Crystal	Symmetry	Method	Average volume per atom [A^3/atom]
LiBiOS	P4/nmm	r²SCAN+D4	18.1